First-principles data

[SevenNet-0+D3(BJ) (machine-learned potential)] Sr2Bi2O5 [P2_1/c, no. 14], neutral bismuth antisite on the strontium site (Bi_Sr), 36-atom supercell, referenced to the pure elements: defect formation enthalpy ΔHf = 4.02 eV
[r2SCAN] CaLa3Te4 [Cmmm, no. 65], neutral tellurium-site vacancy (V_Te) (next to 2 Ca and 4 La), 32-atom supercell, referenced to the pure elements: defect formation enthalpy ΔHf = 4.48 eV
[r2SCAN] Ti2ZnSn [P4/mmm], neutral Ti vacancy, 32-atom cell, from the pure elements: defect formation enthalpy ΔHf = 1.48 eV
[MACE-MPA-0+D3(BJ) (machine-learned potential)] CsK3Au2Sb2 [Pm, no. 6], neutral gold antisite on the potassium site (Au_K) (site 3 of 3), 32-atom supercell, referenced to the pure elements: defect formation enthalpy ΔHf = 1.20 eV
[PBEsol] LaScPd6 [P4/mmm, no. 123], neutral scandium antisite on the lanthanum site (Sc_La), 32-atom supercell, referenced to the pure elements: defect formation enthalpy ΔHf = -0.20 eV
[r2SCAN] LaYO3 [P-6m2], neutral Y-on-La antisite, 45-atom cell, from the pure elements: defect formation enthalpy ΔHf = -0.44 eV
[PBEsol] Au4Cu3 [I4/mmm, no. 139], neutral copper-site vacancy (V_Cu) (13-fold site), 35-atom supercell, Cu-rich conditions: defect formation enthalpy ΔHf = 0.69 eV
[HSE06] Mo2CrIr5 [Amm2, no. 38], neutral molybdenum-site vacancy (V_Mo) (next to 2 Cr, 8 Ir and 2 Mo), 32-atom supercell, referenced to the pure elements (remark: doubtful: it includes the strain energy of another functional's geometry): defect formation enthalpy ΔHf = 3.55 eV
[HSE06] Y8GaTe4S3 [R-3m, no. 166], neutral nitrogen interstitial (N_i), 32-atom supercell, referenced to the pure elements (remark: doubtful: it includes the strain energy of another functional's geometry): defect formation enthalpy ΔHf = -0.83 eV
[r2SCAN] Sc8As3PTe3 [R-3m, no. 166], neutral arsenic antisite on the tellurium site (As_Te), 30-atom supercell, referenced to the pure elements: defect formation enthalpy ΔHf = -0.30 eV
[PBEsol] LaScFe2O6 [R3, no. 146], neutral lanthanum-site vacancy (V_La), 40-atom supercell, referenced to the pure elements (remark: doubtful): defect formation enthalpy ΔHf = 7.46 eV
[PBEsol] CdHg3Zn3Te7 [R3m, no. 160], neutral mercury antisite on the zinc site (Hg_Zn) (site 1 of 3), 42-atom supercell, referenced to the pure elements (remark: doubtful: it includes the strain energy of another functional's geometry): defect formation enthalpy ΔHf = 0.41 eV